{"formula": "anatase TiO2", "sg": "I41/amd", "xc": "DFT-PBEsol", "static dielectric constant": 48.6, "experimental value": "static permittivity 31 (anatase)"}
{"formula": "titanium platinum silicide (TiPtSi)", "sg": "F-43m", "xc": "DFT (LDA)", "static dielectric constant": 23.0}
{"formula": "B1 NaCl", "xc": "DFT-PBEsol", "static dielectric constant": 6.0, "experimental value": "static permittivity 5.62 (static)"}
{"formula": "Ba2F2IBr", "sg": "P21/m", "case": "2:2 superlattice", "xc": "DFT-PBE", "static dielectric constant": 11.1}